Computed values

Within G0W0@ωB97X-D3(BJ)//ωB97X-D3(BJ), gaseous InMe2Et (name: ethyldimethylindium) is found to have a binding energy of the occupied level numbered 1 from the HOMO, degenerate sets counted once of 8.8 eV.
Within detailed balance with unit sticking on r2SCAN+rVV10//rev-vdW-DF2, Al(CH3CH(CH2)CH3)3 adsorbed on the Al-terminated RuAl(100) surface (remark: the same calculation in rev-vdW-DF2 missed its lab check on binding energies) is found to have a log₁₀ of the desorption rate coefficient in s⁻¹ at 200 °C of 0.3, a log₁₀ of the desorption rate coefficient in s⁻¹ at 300 °C of 3.6 and a log₁₀ of the desorption rate coefficient in s⁻¹ at 400 °C of 5.9.
Within r²SCAN, an excess P atom in non-crystalline W2C (inserted into the largest voids, then relaxed, average over sites) (remark: not checked against measurements; a learned potential made the glass; an estimate, as the glass settled further at some sites; the glass settled further at some sites) is found to have a solution energy referenced to bulk P of 0.13 eV.
Within HSE06 on r2SCAN geometries, atomic Ca incorporated interstitially in silicon-rich a-SiN:H ([H] = 13 at.%) (averaged over cells with only the lowest-energy site of each counted) (remark: not checked against measurements; the glass is a bond-switching model; a charge between them is left out, as it didn't stay on the guest) is found to have a (2+/0) CTL above the VBM of 1.57 eV.
Within r2SCAN with semicore states, an In atom (bonded to 5 O at 2.04 to 2.29 Å) in amorphous In-Ga-Zn oxide (In:Ga:Zn = 5:1:3) (defect-free, quenched sample 5) (remark: such values missed their lab check, which had only other elements; a learned potential made the glass) is found to have a C_Q(¹¹⁵In) of -264 MHz.
Interstitial phosphorus (P_i) in AlAs was studied in r²SCAN (remark: the guest may have taken a host atom's site), where its phosphorus Bader net charge at a total defect charge of +3 equals -2.03 e.
the gas-phase dissociation La(OH)(OEt)2⁺ → La(OH)(OEt) + OEt⁺ (rearranged) was studied in ωB97M-V//ωB97X-D3(BJ) (remark: not checked against measurements), where its dissociation energy (T = 0 K) equals 2.74 eV.
Within RPBE//r2SCAN+rVV10, the reaction AsH3(g) + Cl* → AsH2* + HCl(g) (exchange with a surface group; the two bonds swap partners) at a surface Sn atom next to Ge on Cl-terminated Ge(001)-(2×1) (lateral cell area of 2.56 nm²) (remark: not checked against measurements) is found to have an adsorption energy before reaction (negative if bound) of 0.39 eV, a net reaction energy including product desorption, from separated reactants to separated products of -0.01 eV, an energy of reaction from isolated reactants to adsorbed products, before any product desorbs of 0.64 eV and a ΔE_des of the gaseous product of -0.66 eV.
Within PBEsol + defect scattering theory, the rearranged defect that replaces one Al with N in Al3Ni (Pnma) (remark: not checked against measurements) is found to have a direction-averaged residual resistivity per atomic percent in the dilute limit of 51.2 μΩ cm per at.%.
A hydroxyl's O at interstitial H (charge +1) in amorphous In-Zn-O with In:Zn = 1:5 was studied in r2SCAN with half a core hole (remark: such values missed their lab check; a learned potential made the glass; some sites include a lasting rearrangement of the glass), where its mean change in the oxygen K-edge X-ray absorption onset energy of the same atom on introducing the defect (27 sites) equals 1.87 eV, its shift of the O K-edge absorption threshold with respect to the same atom in the absence of the defect, minimum across 27 sites equals 1.29 eV, its O K-edge XANES onset shift vs. the same atom without the defect (max of 27 sites) equals 2.60 eV, its O K-edge NEXAFS onset shift scatter (1σ, N = 27 sites) equals 0.35 eV, its avg. O K-edge XAS ΔE_onset (6 sites bonded to 1 In + 2 Zn, ref. same atom without defect) equals 1.92 eV and its mean change in the O K-edge absorption threshold of each atom on introducing the defect, over the 19 O atoms bonded to 3 Zn equals 1.88 eV.
Within r²SCAN, a suspended 0.44 nm diameter [100]-oriented nanowire of HfN (Fm-3m) (6 atoms per unit cell, composition Hf3N3) is found to have a fraction of bulk bonds broken in the ideal cut (bond cutoff 2.7 Å) of 44 % and a fraction of undercoordinated atoms in the ideal bulk-cut structure of 100 %.
Within r2SCAN+rVV10, polar orthorhombic (Pca21) ZrO2 with Sc on 3.12% of the cation sites and V on 3.12% of the cation sites (stress-free, one quasi-random Zr30ScVO64 cell, uniform polarization reversal through the tetragonal structure) is found to have a mean anion travel with respect to the cation sublattice of 0.529 Å and a path-averaged effective charge of an anion of -1.95 e.